Calculations on one H trapped in an O vacancy in amorphous InGaZnO$_{4}$ (charge state -1, H bonded to In (1.79 Å), closest O 2.63 Å away from H) with r2SCAN (remark: a learned potential made the glass; this method's wavenumbers just missed their lab check) yield a maximum harmonic vibrational wavenumber of H of 1520 cm⁻¹ and a H Bader charge of -0.45 e. With HSE06, we obtain for a threefold-coordinated Si atom with one dangling bond and three C neighbours, near the interface between SiO$_{2}$ and 4H-SiC(1$\bar{1}$00) (0.4 Å into the 4H-SiC from interface 2, Fermi level at the VBM of 4H-SiC, against H2 molecules) (remark: one site in one model; not checked against measurements) a formation energy in charge state +1, referenced to the H-passivated site of -0.90 eV and a formation energy in charge state -1, referenced to the H-passivated site of 4.38 eV. Calculations on the reaction O-H* + WCl5 → O-WCl4* + HCl at a full inhibitor layer of (dimethylamino)trimethylsilane (bound by SiMe3(NMe2) + H* → SiC3H9* + C2H7N; 2.8 per nm²), less one molecule per cell, on amorphous SiO$_{2}$ surface with an OH density of 4.1 nm⁻² (supercell area of 1.45 nm²) with HSE06-D3(BJ)//r2SCAN+rVV10 (remark: not checked against measurements; from a constrained structure, not a true saddle; one patch of a glass that a learned potential made; the slab has a lower form) yield an energy of the transition state with respect to the separated reactants of -0.21 eV, an activation energy from the adsorbed state of 0.77 eV and a ΔE$_{TS}$, inhibited minus uninhibited surface, each at its best site of 0.34 eV. Calculations on a substitutional lead atom in diamond cubic elemental silicon (neutral defects at 1e20 cm⁻³) with HSE06 (partly with r2SCAN force constants) + T-matrix and Boltzmann transport (remark: the same calculation in r2SCAN missed its lab check) yield an average rate of phonon scattering by defects at 1 THz from bond-stiffness changes alone of 0.011 ns⁻¹, an average rate of phonon scattering by defects at 1.5 THz from bond-stiffness changes alone of 0.058 ns⁻¹, an average rate of phonon scattering by defects at 2 THz from bond-stiffness changes alone of 0.22 ns⁻¹, an average rate of phonon scattering by defects at 3 THz from bond-stiffness changes alone of 3.6 ns⁻¹, an average rate of phonon scattering by defects at 4 THz from bond-stiffness changes alone of 61 ns⁻¹ and an average rate of phonon scattering by defects at 6 THz from bond-stiffness changes alone of 36 ns⁻¹. With harmonic transition-state theory on RPBE//rev-vdW-DF2, we obtain for scission of surface-bound CCH$_{2}$CH$_{2}$CCCHCHC into surface-bound CCH$_{2}$CH$_{2}$C and CCHCHC on Ir(111) a log10 k$_{fwd}$ (s⁻¹) at 200 °C of -3.0, a log10 k$_{fwd}$ (s⁻¹) at 300 °C of -0.1, a log10 k$_{fwd}$ (s⁻¹) at 400 °C of 1.9 and a log10 of the backward rate constant in site⁻¹ s⁻¹ at 300 °C and unit coverages of -2.6. Calculations on BH$_{3}$* dissociation into BH$_{2}$* + H* on the Ru(0001) surface at an acac coverage of 2.5 nm⁻² (1.59 nm² cell, acac: acetylacetonate) with harmonic transition-state theory on RPBE//rev-vdW-DF2 (remark: any barrier to entering the layer is left out) yield a log10(reaction probability per collision from the gas) at 300 °C, site blocking by the layer ignored of 0.0. With r2SCAN (VASP), we obtain for C-site Bi at the (111) ISF in carbon (C) in Fd$\bar{3}$m (defect charge of +1) a net atomic charge of Bi from Bader analysis, site nearest the fault plane of 1.6 e, a distance from Bi on the site closest to the fault plane to its nearest C neighbor of 1.927 angstrom, an off-site shift Δr(Bi) at the site closest to the fault of 0.04 angstrom, a Bader charge of Bi far from the fault of 1.6 e, a minimum Bi–C distance far from the fault plane of 1.921 angstrom and an off-center displacement of Bi far from the fault of 0.01 angstrom. With HSE06 (partly with r2SCAN force constants) + T-matrix and Boltzmann transport, we obtain for Na on Si's site in β-Si3N4 in P63/m (charge -3, no free-carrier scattering, 1e20 defects/cm³, 300 K, relaxation-time approximation) (remark: the same calculation in r2SCAN missed its lab check on dopants that give free carriers; the defect's scattering is probably a little low; this method makes the pure crystal's conductivity far too high) a vibrational frequency below which modes carry 50% of the phonon heat flux of 2.6 THz and a MFP at the 50% point of the phonon thermal conductivity accumulation function of 430 nm. Calculations on a sulfur-on-oxygen substitution in m-zirconium oxide (charge 0, on the O site with 3 Zr at 2.05 to 2.16 Å, atom: O with 4 Zr at 2.10 to 2.27 Å, 4.3 Å from the defect) with r2SCAN ΔSCF (remark: such values missed their lab check) yield an O 1s XPS chemical shift vs. the equivalent site in the defect-free crystal of 0.27 eV, an O 1s binding energy minus its site-averaged value in the defect-free lattice of 0.49 eV, an initial-state component of the oxygen 1s XPS chemical shift, referenced to the same crystallographic site in the defect-free host of 0.24 eV and a final-state term of the O 1s CLS (referenced to the equivalent site in the defect-free bulk) of 0.03 eV. With ωB97M-V/SMD//B3LYP-D4, we obtain for the HF pathway for Si–O cleavage of the SiO_xN_y model cluster Si(NH$_{2}$)$_{3}$-OSiH$_{3}$ in water (1 M etchant, 3 more waters treated explicitly, associative channel, distinct from the lowest-lying path found) (remark: this method missed its lab check) an overall free-energy barrier ΔG‡ (25 °C, largest climb from the reactants or any earlier minimum) of 77.1 kJ/mol. Calculations on one Zn atom filling a single Si vacancy in the uppermost plane of the Ni/Si-terminated NiSi (111) facet (axis convention b < a < c) with rev-vdW-DF2 (remark: this method missed its lab check on pure metals) yield a substitution energy E$_{sub}$ (Zn on the Si site, elemental solid reference states) of 0.18 eV and an energy of the impurity at this site relative to the same kind of site 4.9 Å deep (negative means more stable here) of -0.47 eV. Calculations on the molybdenum (110) surface with adsorbed BH (A = 1.12 nm²) with RPBE//rev-vdW-DF2 yield an average formation energy per adsorbate at a coverage of 0.9 nm⁻², relative to gas-phase BH$_{3}$ and H$_{2}$ of -1.35 eV, an average formation energy per adsorbate at a coverage of 5.3 nm⁻², relative to gas-phase BH$_{3}$ and H$_{2}$ of -1.70 eV, an average formation energy per adsorbate at a coverage of 8.0 nm⁻², relative to gas-phase BH$_{3}$ and H$_{2}$ of -1.65 eV, an average formation energy per adsorbate at a coverage of 10.7 nm⁻², relative to gas-phase BH$_{3}$ and H$_{2}$ of -1.62 eV, an average formation energy per adsorbate at a coverage of 14.3 nm⁻², relative to gas-phase BH$_{3}$ and H$_{2}$ of -1.56 eV and an average formation energy per adsorbate at a coverage of 16.9 nm⁻², relative to gas-phase BH$_{3}$ and H$_{2}$ of -1.40 eV.